Relaxed structures from a DFT study of Li on Ga's site at the threading screw (c-type) dislocation in GaN (P63mc)

They can include metastable forms and reference structures, such as a clean host or a free molecule. Learned potentials proposed many of the starting structures, and made any amorphous part.

The defect in the dipole's cell (Ga335LiN336, net moment 2 μB), relaxed in r2SCAN:
672
Lattice="17.5781 -19.2567 2.5678 20.6375 19.2567 -2.5087 0 0 10.3674" pbc="T T T"
N 15.373 13.305 -1.38
N 16.965 10.539 -1.333
N 23.312 10.562 -1.302
N 24.894 13.327 -1.289
N 20.138 10.554 -1.239
N 18.541 13.315 -1.181
N 21.719 13.324 -1.156
N 23.288 16.091 -0.984
Ga 13.749 8.702 -0.911
Ga 26.524 8.729 -0.89
N 20.109 16.083 -0.938
Ga 15.343 11.453 -0.792
Ga 15.349 5.956 -0.655
Ga 24.923 5.988 -0.68
Ga 16.942 8.706 -0.679
Ga 23.331 8.727 -0.667
Ga 24.926 11.474 -0.731
Ga 20.136 8.719 -0.596
Ga 18.535 11.461 -0.613
Ga 21.731 11.469 -0.594
Ga 16.929 14.208 -0.561
Ga 18.543 5.966 -0.509
Ga 21.733 5.98 -0.514
Ga 20.124 14.212 -0.452
Ga 23.319 14.219 -0.504
Ga 16.958 3.216 -0.328
Ga 20.144 3.226 -0.281
Ga 23.322 3.246 -0.349
N 4.25 3.235 -0.243
Ga 18.512 16.955 -0.229
Ga 21.699 16.964 -0.217
Ga 12.196 0.483 0.026
Ga 15.384 0.469 -0.012
Ga 18.565 0.468 -0.001
Ga 21.731 0.481 0.008
Ga 24.867 0.518 -0.014
N 32.811 3.209 0.014
N 7.492 3.226 0.073
N 9.24 0.418 0.222
Ga 2.628 2.294 0.238
Ga 23.371 -2.269 0.379
Ga 5.816 2.291 0.372
Ga 34.465 2.262 0.394
N 28.239 -3.174 0.5
Ga 13.825 -2.286 0.469
N 9.053 5.948 0.51
N 31.231 5.963 0.473
Ga 26.545 -2.253 0.621
Ga 31.266 2.248 0.656
N 29.586 3.205 0.652
N 10.62 8.704 0.7
N 29.656 8.728 0.731
Ga 24.964 -5.029 0.783
N 8.942 -3.149 0.778
N 10.733 3.216 0.836
N 7.427 -5.927 0.917
Ga 12.25 -5.036 0.892
Ga 10.635 -2.274 0.936
Ga 9.038 2.398 0.893
Ga 7.385 5.042 0.881
Ga 32.881 5.027 0.852
N 28.067 5.964 0.928
N 12.222 5.947 0.978
N 13.793 8.699 1.044
Ga 10.658 -7.777 1.132
Ga 26.557 -7.79 1.082
N 26.487 8.73 1.066
Ga 28.137 -5.015 1.195
N 31.355 -3.157 1.174
Ga 8.976 7.786 1.153
N 15.389 11.442 1.161
N 24.899 11.494 1.224
N 5.812 -3.168 1.322
N 26.498 3.177 1.335
Ga 29.72 5.032 1.31
N 15.373 5.923 1.301
N 24.906 5.956 1.275
N 16.965 8.69 1.274
N 23.315 8.721 1.287
N 18.552 11.466 1.341
Ga 9.067 -4.999 1.358
N 13.798 3.141 1.442
Ga 10.579 5.039 1.404
N 18.553 5.936 1.446
N 21.732 5.95 1.441
N 20.139 8.708 1.358
N 21.725 11.48 1.36
N 16.97 14.226 1.393
Ga 7.481 -7.775 1.495
Ga 29.732 -7.795 1.453
N 34.507 -3.169 1.533
Ga 29.696 -2.221 1.55
Ga 12.159 7.793 1.542
Ga 28.121 7.807 1.541
N 20.134 14.236 1.501
N 23.307 14.25 1.45
N 16.972 3.169 1.629
N 23.334 3.187 1.608
Ga 31.316 -5.041 1.696
N 7.164 -0.383 1.684
N 28.208 0.377 1.719
N 20.154 3.183 1.675
Ga 13.752 10.536 1.653
Ga 26.525 10.565 1.714
N 18.538 16.992 1.724
N 21.709 16.999 1.738
Ga 5.876 -5.038 1.786
N 4.164 -0.396 1.82
Ga 28.133 2.316 1.825
Ga 26.533 5.063 1.809
Ga 15.346 7.785 1.843
Ga 24.933 7.812 1.845
Ga 7.395 -2.266 1.898
N 1.019 -0.413 1.862
N 32.864 -0.378 1.889
N 36.059 -0.415 1.933
N 15.405 0.399 1.943
N 24.961 0.423 1.948
Ga 13.752 5.034 1.872
Ga 16.949 10.527 1.898
Ga 23.334 10.559 1.927
Ga 15.366 13.253 1.851
Ga 24.927 13.314 1.938
N 12.232 0.294 1.974
N 18.584 0.422 1.955
N 21.77 0.429 1.966
Ga 18.545 7.792 1.999
Ga 21.739 7.806 2.001
Ga 20.139 10.547 1.991
Ga 18.54 13.287 2.048
N 29.455 -0.281 2.101
Ga 12.228 2.23 2.062
Ga 16.951 5.043 2.098
Ga 23.338 5.063 2.08
Ga 21.731 13.301 2.073
Ga 4.244 -2.284 2.196
Ga 32.893 -2.298 2.171
N 2.62 2.345 2.194
Ga 20.146 5.052 2.161
Ga 23.317 16.054 2.243
N 15.393 -16.037 2.309
N 18.609 -16.028 2.252
N 17.012 -2.333 2.268
N 20.206 -2.322 2.253
N 23.412 -2.318 2.339
Ga 8.801 0.345 2.317
Ga 15.384 2.289 2.316
Ga 24.936 2.321 2.275
N 5.808 2.367 2.321
Ga 20.123 16.042 2.289
N 13.829 -2.358 2.42
Ga 18.565 2.299 2.393
Ga 21.749 2.309 2.391
N 34.441 2.334 2.353
N 16.998 -13.298 2.492
N 20.216 -13.293 2.501
N 18.612 -5.07 2.465
N 21.816 -5.059 2.521
N 13.788 -13.295 2.649
N 18.609 -10.565 2.592
N 16.996 -7.809 2.615
N 20.227 -7.804 2.603
N 15.411 -5.076 2.566
N 26.637 -2.332 2.601
Ga 2.596 0.464 2.598
Ga 5.714 0.467 2.602
N 23.43 -13.293 2.69
N 15.398 -10.556 2.662
N 21.821 -10.55 2.665
N 23.421 -7.8 2.743
N 25.01 -5.048 2.74
Ga 13.845 -0.465 2.743
Ga 17.005 -0.459 2.693
Ga 20.177 -0.452 2.696
Ga 23.355 -0.436 2.723
Ga 26.541 -0.425 2.727
Ga 34.482 0.441 2.703
Ga 31.37 0.543 2.701
Ga 37.653 0.455 2.675
N 31.236 2.411 2.654
Ga 17.017 -16.969 2.806
N 13.805 -7.816 2.775
N 12.23 -5.093 2.845
N 7.426 5.052 2.834
N 32.846 5.072 2.808
N 25.019 -10.552 2.914
N 12.198 -10.54 2.9
N 10.681 -2.426 2.892
N 8.963 2.259 2.856
N 26.604 -7.798 3.038
Ga 18.614 -3.216 2.966
Ga 21.795 -3.2 3.007
Ga 4.198 3.216 2.984
Ga 15.424 -14.221 3.124
Ga 18.607 -14.21 3.057
Ga 21.787 -14.211 3.149
N 10.607 -7.775 3.089
Ga 15.447 -3.22 3.053
Ga 10.716 -0.544 3.093
N 9.035 7.765 3.111
Ga 17.023 -11.463 3.224
Ga 20.195 -11.457 3.228
Ga 18.613 -8.715 3.225
Ga 17.029 -5.975 3.188
Ga 20.205 -5.966 3.168
N 28.199 -5.061 3.154
Ga 24.986 -3.173 3.188
Ga 32.887 3.203 3.231
Ga 15.44 -8.72 3.325
Ga 21.787 -8.706 3.31
Ga 23.378 -5.95 3.306
N 9.01 -4.999 3.318
Ga 7.371 3.181 3.283
N 29.638 5.034 3.27
Ga 13.841 -11.463 3.378
Ga 23.373 -11.46 3.398
N 29.784 -7.799 3.41
Ga 13.863 -5.984 3.369
Ga 12.312 -3.252 3.35
N 10.629 4.975 3.363
Ga 24.963 -8.71 3.536
N 7.433 -7.758 3.452
N 29.915 -2.48 3.509
N 12.206 7.756 3.5
N 28.07 7.795 3.498
Ga 12.251 -8.705 3.559
Ga 26.545 -5.957 3.61
N 31.409 -5.087 3.645
N 13.791 10.53 3.609
Ga 10.66 -11.462 3.676
Ga 10.664 -5.943 3.717
N 5.844 -4.987 3.745
Ga 28.167 -3.244 3.72
Ga 8.973 5.932 3.734
Ga 31.3 5.953 3.699
N 26.488 10.564 3.67
N 27.986 2.262 3.788
N 13.797 4.992 3.829
N 26.471 5.041 3.765
N 15.378 7.767 3.798
N 24.899 7.802 3.8
N 15.378 13.299 3.804
Ga 9.07 -8.696 3.896
Ga 28.141 -8.713 3.874
N 7.431 -2.187 3.857
Ga 29.662 3.224 3.88
Ga 10.567 8.7 3.928
N 16.967 10.536 3.851
N 20.139 10.553 3.944
N 23.314 10.562 3.882
N 24.895 13.328 3.895
Ga 29.74 -5.975 4.045
Ga 9.08 -3.185 3.976
N 12.24 2.184 4.008
Ga 10.566 3.151 4.008
N 23.312 5.04 4.033
N 18.555 7.781 3.952
N 21.728 7.796 3.954
Ga 29.71 8.721 3.958
N 18.544 13.314 4.003
N 21.72 13.323 4.028
Ga 7.48 -5.938 4.145
N 32.971 -2.27 4.119
Ga 29.748 -0.72 4.127
N 16.969 5.016 4.052
N 20.144 5.029 4.114
N 4.254 -2.24 4.152
N 24.888 2.286 4.228
Ga 12.156 5.939 4.205
Ga 28.115 5.978 4.156
N 20.112 16.083 4.245
N 23.291 16.09 4.2
N 15.385 2.252 4.269
N 18.563 2.269 4.347
N 21.736 2.278 4.344
Ga 13.749 8.7 4.272
Ga 26.526 8.729 4.294
Ga 31.388 -3.32 4.421
Ga 15.345 11.449 4.392
Ga 5.89 -3.188 4.544
N 5.869 0.515 4.539
Ga 15.348 5.954 4.528
Ga 24.925 5.989 4.504
Ga 16.943 8.704 4.504
Ga 23.332 8.727 4.517
Ga 24.927 11.474 4.452
N 16.979 -0.485 4.647
N 2.646 0.494 4.551
N 37.662 0.485 4.629
Ga 26.507 3.267 4.564
Ga 20.137 8.718 4.588
Ga 18.536 11.459 4.571
Ga 21.732 11.469 4.59
Ga 16.933 14.206 4.622
N 13.777 -0.504 4.701
N 20.167 -0.477 4.65
N 23.335 -0.474 4.677
N 26.46 -0.457 4.696
N 31.257 0.393 4.669
N 34.465 0.473 4.656
Ga 13.753 3.208 4.66
Ga 18.544 5.964 4.675
Ga 21.735 5.979 4.67
Ga 20.126 14.212 4.731
Ga 23.321 14.219 4.679
N 17.004 -16.922 4.763
Ga 34.518 -3.231 4.758
Ga 23.327 3.244 4.836
N 18.602 -3.222 4.92
Ga 7.511 -0.441 4.913
Ga 27.995 0.607 4.905
N 4.26 3.223 4.94
Ga 16.959 3.215 4.855
Ga 20.147 3.224 4.903
N 18.605 -14.178 5.011
N 15.393 -3.23 5.009
N 21.813 -3.218 4.963
Ga 4.254 -0.455 5.049
Ga 18.516 16.956 4.955
Ga 21.701 16.964 4.967
N 15.401 -14.189 5.077
N 21.807 -14.175 5.101
N 17.006 -5.963 5.133
N 20.215 -5.959 5.113
Ga 1.051 -0.46 5.089
Ga 32.876 -0.516 5.107
N 10.498 -0.431 5.081
N 16.997 -11.45 5.167
N 20.221 -11.445 5.171
N 18.612 -8.708 5.176
N 25.03 -3.209 5.15
Ga 36.076 -0.475 5.157
Ga 12.214 0.474 5.187
Ga 15.392 0.467 5.168
Ga 18.572 0.467 5.182
Ga 21.744 0.48 5.192
Ga 24.893 0.516 5.161
N 32.806 3.209 5.195
N 13.798 -11.45 5.332
N 15.395 -8.717 5.267
N 21.829 -8.715 5.252
N 13.799 -5.97 5.325
N 23.424 -5.964 5.262
N 12.179 -3.219 5.313
N 7.501 3.221 5.258
N 23.42 -11.456 5.351
Ga 2.631 2.293 5.421
Ga 15.421 -16.055 5.536
Ga 18.601 -16.04 5.483
N 12.196 -8.704 5.514
N 25.022 -8.718 5.491
Ga 17.012 -2.294 5.497
Ga 20.194 -2.288 5.482
N 9.307 0.319 5.465
N 10.606 -11.464 5.632
N 26.624 -5.955 5.569
Ga 23.379 -2.272 5.566
Ga 5.828 2.281 5.551
Ga 34.459 2.26 5.579
Ga 17.014 -13.288 5.733
Ga 20.194 -13.281 5.743
N 10.592 -5.939 5.676
Ga 18.612 -5.053 5.704
N 28.262 -3.167 5.682
Ga 13.838 -2.292 5.653
N 9.054 5.949 5.694
N 31.228 5.966 5.658
N 28.2 -8.727 5.831
Ga 15.442 -5.055 5.809
Ga 21.785 -5.044 5.763
Ga 26.568 -2.256 5.817
N 29.584 3.222 5.831
Ga 13.841 -13.297 5.877
Ga 23.371 -13.298 5.92
Ga 15.435 -10.545 5.904
Ga 18.609 -10.535 5.86
Ga 21.784 -10.54 5.907
N 9.019 -8.701 5.852
Ga 17.03 -7.807 5.883
Ga 20.196 -7.802 5.87
Ga 31.26 2.296 5.883
N 10.621 8.704 5.884
N 29.654 8.731 5.915
Ga 13.853 -7.805 6.02
Ga 23.373 -7.797 5.986
N 29.791 -5.955 6.002
Ga 24.969 -5.028 5.969
N 8.958 -3.154 5.958
N 10.731 3.217 6.008
Ga 32.88 5.033 6.037
Ga 24.97 -10.552 6.143
Ga 12.249 -10.544 6.129
N 7.431 -5.927 6.102
Ga 12.26 -5.045 6.078
Ga 10.657 -2.279 6.09
Ga 9.047 2.398 6.068
Ga 7.389 5.04 6.065
N 28.065 5.968 6.111
N 12.222 5.947 6.162
N 13.794 8.699 6.228
N 26.486 8.733 6.249
Ga 10.661 -7.779 6.317
Ga 26.558 -7.788 6.267
Ga 8.977 7.785 6.337
N 15.391 11.442 6.345
Ga 28.145 -5.011 6.382
N 31.381 -3.175 6.351
N 24.899 11.497 6.407
Ga 9.073 -4.999 6.541
N 5.815 -3.168 6.504
N 26.512 3.169 6.519
Ga 29.716 5.04 6.499
N 15.375 5.926 6.484
N 24.909 5.954 6.459
N 16.966 8.69 6.458
N 20.141 8.708 6.541
N 23.316 8.721 6.47
N 18.553 11.465 6.524
N 21.726 11.48 6.543
Ga 29.733 -7.795 6.637
N 13.8 3.148 6.621
Ga 10.578 5.04 6.582
N 18.555 5.936 6.63
N 21.734 5.949 6.625
N 16.973 14.225 6.576
N 23.307 14.251 6.634
Ga 7.483 -7.775 6.679
N 34.514 -3.172 6.716
Ga 12.16 7.793 6.725
Ga 28.119 7.809 6.726
N 20.136 14.235 6.685
Ga 29.743 -2.232 6.756
N 16.974 3.172 6.812
N 23.34 3.185 6.792
Ga 13.754 10.536 6.837
Ga 31.324 -5.048 6.884
N 7.176 -0.383 6.874
N 28.312 0.355 6.86
N 20.157 3.183 6.859
Ga 26.525 10.567 6.898
N 18.542 16.991 6.908
N 21.71 16.999 6.921
Ga 5.878 -5.039 6.97
N 1.021 -0.413 7.044
N 4.167 -0.397 6.999
Ga 28.147 2.306 7.032
Ga 26.536 5.059 6.997
Ga 15.347 7.787 7.027
Ga 24.934 7.812 7.029
Ga 15.367 13.253 7.035
Ga 7.403 -2.278 7.077
N 32.871 -0.382 7.072
N 36.061 -0.415 7.115
N 12.24 0.327 7.149
N 15.406 0.407 7.125
N 18.587 0.426 7.138
N 21.779 0.431 7.148
N 24.99 0.415 7.123
Ga 13.754 5.039 7.055
Ga 16.951 10.527 7.081
Ga 23.335 10.559 7.111
Ga 24.928 13.317 7.122
N 29.572 -0.288 7.227
Ga 12.223 2.257 7.236
Ga 18.546 7.792 7.182
Ga 21.74 7.806 7.184
Ga 20.14 10.547 7.175
Ga 18.541 13.286 7.232
Ga 16.953 5.045 7.281
Ga 20.148 5.053 7.344
Ga 23.341 5.061 7.264
Ga 21.732 13.301 7.257
N 18.61 -16.031 7.437
Ga 4.246 -2.285 7.38
N 20.208 -2.316 7.436
Ga 32.903 -2.302 7.358
N 2.623 2.345 7.378
Ga 23.317 16.055 7.427
N 15.386 -16.044 7.493
N 17.011 -2.325 7.451
N 23.42 -2.312 7.522
Ga 8.782 0.358 7.494
Ga 15.384 2.296 7.499
Ga 24.943 2.315 7.459
N 34.438 2.335 7.538
N 5.815 2.366 7.501
Ga 20.125 16.041 7.473
N 13.823 -2.338 7.605
Ga 18.566 2.301 7.577
Ga 21.753 2.309 7.575
N 16.984 -13.313 7.681
N 20.231 -13.309 7.691
N 18.608 -10.638 7.743
N 18.611 -5.062 7.653
N 21.823 -5.038 7.71
N 13.784 -13.296 7.833
N 16.929 -7.771 7.765
N 20.293 -7.766 7.753
N 15.402 -5.051 7.755
N 26.65 -2.341 7.79
Ga 2.597 0.463 7.78
Ga 5.706 0.469 7.787
N 23.435 -13.297 7.877
N 15.393 -10.556 7.853
N 21.825 -10.553 7.857
N 23.44 -7.804 7.935
N 25.014 -5.049 7.923
Ga 17.007 -0.454 7.876
Ga 13.853 -0.45 7.93
Ga 20.18 -0.448 7.879
Ga 23.366 -0.434 7.907
Ga 26.556 -0.44 7.941
Ga 34.485 0.44 7.886
Ga 31.376 0.539 7.896
Ga 37.655 0.456 7.857
N 31.232 2.416 7.852
Ga 17.016 -16.968 7.99
N 13.783 -7.813 7.968
N 12.218 -5.073 8.031
N 8.98 2.226 8.037
N 7.436 5.037 8.018
N 32.846 5.075 7.992
N 25.023 -10.555 8.099
N 12.193 -10.539 8.085
Ga 18.613 -3.216 8.149
N 10.665 -2.361 8.059
Ga 18.607 -14.201 8.234
N 26.612 -7.799 8.223
Ga 15.442 -3.208 8.238
Ga 21.798 -3.192 8.192
Ga 4.202 3.215 8.167
Ga 15.419 -14.225 8.308
Ga 21.793 -14.218 8.333
N 10.598 -7.768 8.274
Ga 20.201 -5.995 8.341
N 28.202 -5.062 8.34
Ga 10.808 -0.499 8.267
N 9.035 7.763 8.295
Ga 17.047 -11.441 8.397
Ga 20.169 -11.435 8.402
Li 18.612 -8.712 8.41
Ga 17.03 -6.003 8.36
Ga 24.989 -3.177 8.372
Ga 32.887 3.206 8.422
Ga 15.467 -8.701 8.495
Ga 21.758 -8.692 8.48
Ga 13.862 -5.976 8.545
Ga 23.374 -5.952 8.481
N 9.01 -4.979 8.503
Ga 12.3 -3.23 8.525
Ga 7.374 3.167 8.476
N 10.63 4.974 8.545
N 29.633 5.031 8.459
Ga 13.842 -11.459 8.561
Ga 23.371 -11.459 8.58
N 7.431 -7.752 8.636
N 29.788 -7.799 8.594
Ga 12.243 -8.702 8.743
Ga 24.968 -8.711 8.718
N 29.925 -2.485 8.689
N 12.206 7.757 8.683
N 28.068 7.795 8.682
Ga 26.547 -5.957 8.792
N 31.413 -5.088 8.833
N 13.79 10.532 8.793
Ga 10.659 -11.459 8.86
Ga 10.66 -5.936 8.901
N 5.844 -4.979 8.928
Ga 28.183 -3.243 8.908
Ga 8.975 5.93 8.919
Ga 31.297 5.951 8.883
N 26.487 10.564 8.854
N 7.426 -2.163 9.038
N 27.966 2.24 8.979
N 13.799 4.994 9.013
N 26.467 5.038 8.951
N 15.378 7.769 8.982
N 24.898 7.802 8.984
Ga 9.067 -8.693 9.08
Ga 28.145 -8.713 9.057
Ga 29.638 3.216 9.072
N 18.554 7.783 9.135
N 21.726 7.797 9.137
Ga 10.566 8.7 9.111
Ga 29.709 8.72 9.141
Ga 29.743 -5.974 9.228
Ga 9.069 -3.164 9.17
N 12.252 2.193 9.185
Ga 10.603 3.169 9.23
N 16.969 5.017 9.235
N 23.308 5.041 9.217
Ga 7.48 -5.931 9.328
N 32.978 -2.273 9.306
N 4.252 -2.236 9.336
Ga 29.73 -0.707 9.325
N 20.142 5.031 9.297
Ga 28.11 5.977 9.34
N 24.875 2.284 9.409
Ga 12.159 5.943 9.39
N 15.386 2.254 9.453
N 18.56 2.27 9.53
N 21.729 2.279 9.528
Ga 31.385 -3.313 9.604
Ga 5.89 -3.179 9.731
N 2.64 0.496 9.734
N 5.839 0.532 9.717
Ga 26.503 3.253 9.743
N 16.971 -0.483 9.831
N 20.156 -0.476 9.833
N 34.487 0.475 9.84
N 37.667 0.487 9.812
Ga 13.758 3.211 9.849
N 17.004 -16.922 9.947
Ga 34.522 -3.233 9.942
N 13.76 -0.494 9.885
N 23.313 -0.473 9.859
N 26.396 -0.474 9.895
N 31.3 0.4 9.858
N 18.596 -3.219 10.105
N 21.806 -3.214 10.149
Ga 7.476 -0.406 10.117
Ga 28.002 0.505 10.099
N 18.606 -14.179 10.192
N 15.383 -3.22 10.195
Ga 4.245 -0.452 10.237
N 10.427 -0.352 10.223
N 15.399 -14.188 10.264
N 21.811 -14.177 10.287
N 16.997 -5.957 10.324
N 20.216 -5.956 10.305
N 25.014 -3.217 10.332
Ga 1.051 -0.461 10.274
Ga 32.894 -0.51 10.282
Ga 36.085 -0.476 10.342
N 17 -11.448 10.36
N 20.215 -11.445 10.364
N 18.608 -8.7 10.445
N 21.824 -8.706 10.445
N 23.422 -5.962 10.441
N 23.421 -11.459 10.535
N 13.798 -11.446 10.516
N 15.394 -8.703 10.459
N 13.789 -5.958 10.504
N 12.154 -3.198 10.487
Ga 15.42 -16.055 10.719
Ga 18.602 -16.04 10.662
N 12.191 -8.702 10.7
N 25.022 -8.72 10.676
Ga 17.007 -2.291 10.68
Ga 20.188 -2.287 10.664
N 10.605 -11.465 10.817
N 26.618 -5.958 10.752
Ga 17.016 -13.287 10.903
Ga 20.194 -13.281 10.912
N 10.586 -5.935 10.861
Ga 18.609 -5.053 10.875
Ga 21.785 -5.041 10.932
Ga 18.608 -10.501 10.978
N 9.017 -8.7 11.036
N 28.199 -8.727 11.015
Ga 17.051 -7.811 11.003
Ga 20.169 -7.81 10.989
Ga 15.434 -5.049 10.978
Ga 13.841 -13.293 11.06
Ga 23.376 -13.302 11.101
Ga 15.437 -10.537 11.073
Ga 21.782 -10.537 11.076
Ga 13.847 -7.797 11.187
Ga 23.374 -7.794 11.154
N 29.787 -5.954 11.185
Ga 24.969 -10.553 11.325
Ga 12.248 -10.543 11.311
